## bare Ir(111) surface, C atom (in C4CrO4; bonded to O and Cr; one of 3 alike) of reacted Cr(CO)6 (split into C4CrO4 (on Ir) and 2 × CO (on Ir)), at a coverage of 0.98/nm²
r2SCAN+rVV10 results
remark: other products may be lower
bond length C-O: 1.14 Å
bond length C-Cr: 1.87 Å
height above the adsorbate-free surface's top heavy atom: 3.7 Å

## reaction Rh(CH2CHCHCH2)Cp(g) + 9 O2(g) → Rh(s) + 9 CO2(g) + 11/2 H2(g)
CCSD(T) with measured sublimation enthalpies results
reaction enthalpy at 298 K: -39.45 eV

## gas-phase dissociative electron attachment e⁻ + PH(iPr) → P(iPr)⁻ + H
PBE0-D3(BJ)//ωB97X-D3(BJ) results
remark: not checked against measurements
thermochemical threshold energy at 0 K: 2.43 eV

## the gas-phase reaction S(OtBu)2 → S(OH)(OtBu) + Me2C=CH2
PBE0-D3(BJ) results
remark: not checked against measurements
reaction enthalpy at 298 K: 79.4 kJ/mol
reaction entropy at 298 K and 1 bar: 195 J/(mol K)

## ruthenium (P6_3/mmc), self-supporting film (orientation (10-10), thickness 0.7 nm), 6 atomic layers thick, outermost Ru layer on each side 0.78 Å from the subsurface layer before relaxation
RPBE on rescaled r2SCAN geometries results
remark: this method missed its lab check on elements' work functions
work function: 4.63 eV

## RuCp2 adsorbed on bare CoSi2(111), ending in a Si-Co-Si trilayer, coverage 0.91 per nm², intact
r2SCAN+rVV10 results
remark: not checked against measurements
adsorption energy (negative if bound): -0.64 eV

## aqueous-phase reaction of F⁻ with SiH(SiH3)2-SiH3 (Si cluster model) that breaks the Si-Si bond, 1 M etchant, +3 explicit H2O, direct reaction, no adduct formed
PBE0-D3(BJ)/SMD//B3LYP-D4 results
remark: this method missed its lab check; the change with temperature is unreliable
log10 of the Eyring rate per bond in s⁻¹ (80 °C, 1 mol/L of etchant): -7.6

## amorphous-phase Ga2O3, H atom (neighbours Ga at 1.58 Å (which has 3 O); nearest O at 2.54 and 2.59 Å) at an O vacancy holding two H (charge +1; as one H on metal and a hydroxyl; the missing O was bonded to 3 Ga; nearest metals Ga at 2.0 Å, Ga at 2.2 Å, Ga at 2.6 Å, Ga at 2.7 Å and Ga at 2.9 Å)
DFT (r2SCAN) results
remark: a learned potential made the glass; this form is never the stable one in HSE06
net s spin on the atom (in its PAW sphere): 0.006 electrons

## CH3NCH2 adsorbed on Ru/Si-terminated CsCl-type RuSi(110)
rev-vdW-DF2 results
remark: this method missed its lab check on binding energies
harmonic free energy of adsorption at 10 Pa (200 °C): 0.13 eV
harmonic free energy of adsorption at 10 Pa (300 °C): 0.41 eV
harmonic free energy of adsorption at 10 Pa (400 °C): 0.69 eV

## boron substituted for silicon at the (011) twin boundary in MnP-structured NiSi, areal solute density 3.01 atoms/nm²
PBEsol + Landauer transport results
remark: the same calculation in r2SCAN missed its lab check on pure metals' clean boundaries; may not be converged
specific resistance added to the clean boundary's: 0.070 fΩ m²
specific resistance: 1.85 fΩ m²
mean electron reflection probability: 51.3 %
Landauer conductance per area: 0.2777 ×10¹⁵ S/m²

## a-InGaZnO4 model prepared by cooling at 3 K/ps, In atom (with a share of the trapped electrons; neighbours O at 2.13, 2.16, 2.20 and 2.32 Å; nearest metal Ga at 3.11 Å; 1.41 Å from the defect) at an O vacancy (charge 0; the missing O was bonded to 3 In and 1 Zn; nearest metals In at 1.4 Å, In at 2.0 Å, In at 2.7 Å, Zn at 2.7 Å and Ga at 3.1 Å)
DFT (r2SCAN) results
remark: such values missed their lab check, which had only other elements; a learned potential made the glass; it may ionize in a larger cell
quadrupole coupling C_Q of ¹¹⁵In: 174 MHz
field-gradient asymmetry η: 0.54

## product complex of the gas-phase reaction Zr(N(CH3)2)4 + cyclo[NHSiH2NHSiH2] → Zr(cyclo[NSiH2NHSiH2])(N(CH3)2)3 + HN(CH3)2, singlet; second reactant: a molecular model of a silazane ring of two Si; surface modeled: silicon nitride
ωB97X-D3(BJ) results
Zr-Si distance (additional bond between the two reactants): 2.97 Å
Zr-Si Mayer bond order (additional bond between the two reactants): 0.16
N-Si distance (additional bond between the two reactants): 2.10 Å
N-Si Mayer bond order (additional bond between the two reactants): 0.47
total Hirshfeld charge on the first reactant's atoms: 0.41 e

## a-InGaO (In:Ga = 1:2), O atom (bonded to 2 In and 1 Ga; 2.37 Å from the defect) at interstitial H (charge -1; as a hydroxyl; nearest metals In at 2.6 Å, In at 2.7 Å, Ga at 2.9 Å, Ga at 3.0 Å and Ga at 3.2 Å)
DFT (r2SCAN) results
remark: such values missed their lab check; a learned potential made the glass; metals trap two of the electrons, and in HSE06 such forms are almost never as stable as charge +1; includes a lasting rearrangement of the glass
quadrupole coupling C_Q of ¹⁷O: 6.51 MHz
field-gradient asymmetry η: 0.27

## alpha-alumina, defect pair of a N atom occupying an O lattice site and a C atom occupying an O lattice site, charge +3, atom: C with 1 N at 1.29 Å, 1 O at 1.47 Å and 2 Al at 2.18 to 2.22 Å, part of the defect
r2SCAN ΔSCF results
remark: such values missed their lab check; less sure, as charge may have moved towards the hole
core-level C 1s binding-energy shift (relative to C on Al's site at charge +1): -2.94 eV
final-state (screening) part of the C 1s shift (relative to C on Al's site at charge +1): -0.69 eV

## (3 NH2 + 1 NH3) per 4 top Al atoms on AlN(0001), butanal adsorbed, surface cell area 1.00 nm²
r2SCAN+rVV10 results
remark: a lower, reacted state exists; the polar slab has an unscreened field
change in the cell's dipole moment on adsorption (positive if its positive end points outward): -0.03 e Å
zero-point correction to the adsorption energy: 0.02 eV
harmonic entropy of adsorption (250 °C, 1 bar): -158 J/(mol K)

## transition state for diffusion of O into the Al-terminated θ-CuAl2(001) surface, the most weakly bound atom of an adsorbed layer of 5.5 O atoms/nm² (4 per cell), with the others left on the surface, between its most stable site up to 2.15 Å deep and that 2.15 to 4.3 Å deep
rev-vdW-DF2 results
height of O above the clean surface's top atoms: -2.52 Å
distance from O to the nearest Al: 1.84 Å
distance from O to the nearest other O of the layer: 5.55 Å
Bader charge of O: -1.79 e

## isolated slab with 5 metal-atom layers built from bulk ferroelectric Pca21 Hf0.5Zr0.5O2 in the (111) orientation, spontaneous polarization along c, Hf and Zr on alternating atomic planes, 2:1 F-for-O exchange, 1 O replaced per 45 Å² of each surface
one-shot HSE06 on r2SCAN+rVV10 orbitals and geometries results
remark: not checked against measurements
energy of the crystal that it was cut from relative to the bulk monoclinic (P21/c) phase: 66.1 meV per cation
change in ionisation energy from the bare film (from the bulk band edge, mean of both faces): 0.87 eV

## gas-phase dissociation RuCpMe⁻ → RuMe + Cp⁻
ωB97M-V//ωB97X-D3(BJ) results
remark: not checked against measurements; unsure, as CCSD(T) disagrees; a ground state's spin is unsure
dissociation energy at 0 K: 2.46 eV

## tetragonal (P42/nmc) Hf0.5Zr0.5O2, clamped to the polar phase's (001) plane at -1% biaxial strain, in its own lowest orientation, one quasi-random Hf16Zr16O64 cell
HSE06 on r2SCAN+rVV10 geometries results
remark: not checked against measurements
highest filled level relative to the polar Pca21 film's (aligned at the anions): -0.16 eV
lowest empty level relative to the polar Pca21 film's (aligned at the anions): 0.06 eV

## diamond cubic Si (Fd-3m), interstitial Ti, in its lowest form at each charge
DFT (r2SCAN) results
remark: one charge would lose its carrier to a band
transition level above valence band (+2/+1): -0.11 eV
pressure coefficient of the transition level's height above the valence band (+2/+1): -11 meV/GPa
pressure coefficient of the transition level's depth below the conduction band (+2/+1): -7 meV/GPa
lab value: Si (Fd-3m): defect level above the valence band 0.26 eV (for Ti, double donor (+/++), interstitial)

## the gas-phase dissociative electron attachment e⁻ + TaHF2 → TaF2⁻ + H
B2GP-PLYP-D3(BJ)//ωB97X-D3(BJ) results
remark: not checked against measurements; a ground state's spin is unsure
thermochemical threshold energy at 0 K: 1.72 eV

## fourth transition state in the aqueous cleavage of the Si-Sn bond of SiF3-SnH3 (a cluster model of SiGeSn) by HF, 3 further explicit waters, etchant at 1 mol/L, associative path; at this point: H transfer
B3LYP-D4/C-PCM results
Si-Sn distance (bond to the leaving group): 4.703 Å
magnitude of the imaginary frequency: 1235 cm-1

## ZrO2 in the polar orthorhombic Pca2_1 structure with Y replacing 6.25% and Ce replacing 3.12% of the cations, charge-balanced by vacancies on 1.56% of the O sites, fully relaxed, one Zr29Y2CeO63 special quasirandom structure (SQS), single-domain, x_1 along the long axis and x_3 along P, with P referenced to fluorite
DFT-PBEsol results
remark: not checked against measurements
elastic constant C11: 341 GPa
elastic constant C22: 362 GPa
elastic constant C33: 359 GPa
elastic constant C23: 125 GPa
elastic constant C13: 115 GPa
elastic constant C12: 141 GPa

## TiN(001)/a-Al2O3/TiN(001) MIM structure with 5.2 added oxygen atoms per nm², O atom (bonded to 2 Al at 1.78 to 1.80 Å and 1 Ti at 2.03 Å; 3.0 Å from the defect's centre; 2.1 Å into the amorphous Al2O3 from the electrode's outer plane) at an N vacancy (in the electrode's outer plane) in a stack
PBEsol ΔSCF on r2SCAN geometries results
remark: atoms' shifts narrowly missed their lab check; one small model of the interface; the stack has a lower, rebuilt form; includes a wider rearrangement of the stack; atoms move off their sites; the shift's zero is unsure by a few tenths of an eV
core-level O 1s binding-energy shift (relative to the mean line 3 to 5.5 Å from the metal in the amorphous Al2O3 without the defect): 0.33 eV
initial-state part of the O 1s shift (relative to the mean line 3 to 5.5 Å from the metal in the amorphous Al2O3 without the defect): 0.85 eV
final-state (screening) part of the O 1s shift (relative to the mean line 3 to 5.5 Å from the metal in the amorphous Al2O3 without the defect): -0.52 eV

## oxidation of the Si-Ge bond in the SiGe cluster model SiH2(OH)-GeH3 by aqueous peracetic acid, 3 more waters included explicitly, 1 mol dm⁻³ etchant, oxidation proceeds stepwise
LC-ωPBE-D3(BJ)/SMD//B3LYP-D4 results
remark: this method missed its lab check; ωB97M-V's barriers for Ge and SiGe are far above those from measured etch rates
Gibbs energy barrier at 25 °C (largest rise from the reactants or any minimum reached first): 102.1 kJ/mol
log10 of the Eyring rate per bond in s⁻¹ (25 °C, 1 mol/L of etchant): -5.1

## process 2 NbOCl3(cr) → Nb2Cl6O2(g), one-dimensional polymer, space group P-421m, primitive-cell Z = 4
rev-vdW-DF2 results
remark: this method missed its lab check on differences between like compounds; probably too high, as the crystal has no thermal expansion or disorder; the crystal's vibrations may need more k-points
sublimation entropy at 298 K and 1 bar: 258 J/(mol K)

## beta-silicon nitride (P6_3/m), Zn atom occupying a Si lattice site, charge -1, spin 1/2, about Cs symmetry, nucleus: Si with 4 N at 1.73 to 1.74 Å, 3.33 Å from the atom with the most spin, mean of 2 alike
DD-PBE0 on HSE06 geometries results
remark: the isotropic part lacks core polarization
isotropic ²⁹Si hyperfine coupling a: 2.93 MHz
axial ²⁹Si hyperfine coupling b (A∥ = a + 2b): -0.48 MHz

## amorphous 1:2:1 indium-gallium-zinc oxide, In atom (bonded to 6 O; 2.66 Å from the defect) at an O vacancy holding two H (charge +2; as one H on metal and a hydroxyl; the missing O was bonded to 2 In, 1 Ga and 1 Zn; nearest metals Zn at 2.0 Å, Ga at 2.1 Å, In at 2.5 Å, In at 2.9 Å and Ga at 3.2 Å)
LAK on r2SCAN geometries results
remark: such values missed their lab check, which had only other elements; a learned potential made the glass
quadrupole coupling C_Q of ¹¹⁵In: 163 MHz

## monoclinic HfO2 (P21/c), F on O's site next to N on O's site, in its lowest form at each charge
DD-r2SCAN results
remark: not checked against measurements
relaxation volume (charge 0): 2.3 Å³
slope of the formation energy with tensile biaxial strain in the (001) plane (charge 0): -34 meV/%
slope of the formation energy with tensile strain under uniaxial stress along [100] (charge 0): -28 meV/%

## CN* → C* + N* on Mo(321)
harmonic transition-state theory on r2SCAN+rVV10//rev-vdW-DF2 results
remark: the same calculation in rev-vdW-DF2 missed its lab check on barriers
log10 of the forward rate constant in s⁻¹ (200 °C): 0.1
log10 of the forward rate constant in s⁻¹ (300 °C): 2.3
log10 of the forward rate constant in s⁻¹ (400 °C): 3.9
log10 of the backward rate constant in s⁻¹ (300 °C, per site at unit coverages): 0.3

## Al(C2H5)(CH3)(ads) on Al3Ta(110) with Al termination
rev-vdW-DF2 results
net Bader charge on the adsorbate: 0.01 e
work function change on adsorption (one adsorbate per 1.4 nm²): 0.09 eV
highest harmonic wavenumber of the adsorbate: 2990 cm-1

## vacancy-compensated, anion-doped Pca2₁ HfO2 with N on 3.12% of anion sites and 1.56% of O sites empty, shift-across path via Pbcm (O crosses the cation planes), homogeneous reversal, Hf32O61N2 cell, zero stress
DFT-PBEsol results
remark: the same calculation in r2SCAN+rVV10 missed its lab check; real films switch at far lower fields
intrinsic coercive field from the path's steepest slope (forward): 20.7 MV/cm
intrinsic coercive field from the path's steepest slope (backward): 20.2 MV/cm